Simulation summary

Formula	Space group	Functional	net magnetization [Bohr magnetons per atom]
Li3Zn2ScS5	P3m1	r²SCAN	0.0
PdHf2	I4/mmm	GGA-PBE	0.0